We ran WC on the (010) surface of NbSb2 (C2/m) (5.4 Å film) and found that its E$_{vac}$ − E$_F$ is 4.30 eV.
We ran PBE+D3(BJ) on WSSe (Cm) and found that its ΔH$_f$ is -0.75 eV per atom.
We ran LDA+SOC on a 2D slab of 3R-MoSe$_2$ (2 monolayers) (remark: doubtful) and found that its electron affinity χ is 4.20 eV.
We ran LDA on a neutral O vacancy (site 1 of 2) in Sc2InAlO6 (R3) (40-atom cell, from the pure elements) (remark: doubtful: it includes the strain energy of another functional's geometry) and found that its ΔE$_f$ is 6.20 eV.